DFT results

Cu1 Ni1 Sc1 Si2 (001) [I-4m2, No. 119], terminated by a half layer of Sc, with Si beneath | r²SCAN | outward displacement of the outermost Sc atoms relative to the slab centre: -0.43 Å